Computed values

## (112̄0) ordered InAs₀.₅P₀.₅ surface (P3m1, no. 156), film thickness 4.2 Å
PBE0@PBE results
calculated bandgap: 3.25 eV

## ordered LiTa₀.₅Nb₀.₅O₃ (R3, no. 146)
GW (G0W0 from PBE) results
calculated bandgap: 5.97 eV

## B₆P₅N (P31m, no. 157)
r2SCAN meta-GGA results
calculated bandgap: 0.98 eV

## Sb2Se3 (Pnma)
HSEsol results
remark: doubtful: the k-points may have missed a band edge, or a crossing of bands
calculated bandgap: 1.23 eV
observed: band gap 1.15 eV